Calculated properties

[HISS] near-interfacial V_O in a stack of nitrided SiO2 on the polar basal planes of 4H-SiC, 2.3 Å into the amorphous SiO2 from interface 1, the Si face, (0001), of 4H-SiC against nitrided SiO2, total charge +1, reaction: Si-H-Si → Si-Si + H on a nearby anion (remark: one path at one site in one model; a higher saddle may be missing; the products have a lower arrangement; not checked against measurements): reverse barrier = 1.54 eV
[rev-vdW-DF2//r2SCAN+rVV10] slab of Ge(110) whose top-layer atoms are each capped with one F, etch step (*Ge)GeF3 + *Ge-F → *Ge + *Ge + GeF4(g) (GeF4 leaving, with a neighbour's F; once the site has reacted with 2 F2), 1.36 nm² cell (remark: r2SCAN+rVV10 missed its lab check on barriers; may include the relief of strain in an etched pit; other bonds change too): reverse barrier (from the adsorbed products) = 0.23 eV
[RPBE//r2SCAN+rVV10] α-quartz SiO2(0001) with 9.7 geminal silanols per nm², etch step (*O)2SiF2 + HF(g) + H2O(g) → (*O)SiF3 + *OH + H2O(g) (HF breaking the Si-O back bond, with H2O as the proton's relay), 1.44 nm² cell (remark: r2SCAN+rVV10 missed its lab check on barriers; a higher saddle may lie on the way; a lower path may exist; the saddle covers only a later part of the step; the saddle covers only part of the step): reverse barrier (from the adsorbed products) = 0.76 eV
[r2SCAN+rVV10] Si(110), with one H on each top Si atom, etch step (*Si)(*SiH)2Si(OH) + H2O(g) + NH3(g) → (*SiH)2Si(OH)2 + *SiH + NH3(g) (H2O breaking the Si-Si back bond, with NH3 as the proton's relay), 1.25 nm² cell (remark: this method missed its lab check on barriers; a higher saddle may lie on the way; the saddle covers only a later part of the step; the saddle covers only part of the step): reverse barrier (from the adsorbed products) = 1.30 eV
[HISS] O vacancy near the o-HfO2(100)/a-SiO2 interface, 5.0 Å into the amorphous SiO2 from interface 1, total charge +1, reaction: Si-H-Si → Si-Si + H on a nearby anion (remark: one path at one site in one model; the end differs between HSE06 and r2SCAN; not checked against measurements): reverse barrier = 0.61 eV, reaction energy (final less initial state) = 1.05 eV
[RPBE//r2SCAN+rVV10] bare InAs(110), etch step *InCl + Cl2(g) → *InCl-Cl + Cl (on 1 As), where Cl is shared with In (Cl2 splitting its Cl-Cl bond; once the site has reacted with 1 Cl2), 1.57 nm² cell (remark: not checked against measurements; a barrierless path may exist; a higher saddle may lie on the way; a lower path may exist; the saddle covers only a later part of the step; the saddle covers only part of the step): reverse barrier = 0.24 eV
[r2SCAN+rVV10] model 3 of the SiO2/Si(001) interface, Si dangling bond (backed by three Si, a centre of the Pb family) near the interface, 0.9 Å into the Si from interface 1, total charge 0, reaction: Si-H + H2O → Si-OH + H2 (remark: one path at one site in one model; not checked against measurements): reverse barrier = 1.78 eV
[LC-ωPBE] dangling bond of Ge3≡Ge• type near the Ge(001)/HfO2 interface, 0.6 Å into the Ge from interface 1, the upper (001) face of Ge against HfO2, total charge 0, reaction: Ge• + HCl → Ge-Cl + H (remark: one path at one site in one model; the released atom ends up bonded, not free; an end point may not be fully relaxed; more than one step, with one saddle converged; not checked against measurements): reverse barrier = 0.61 eV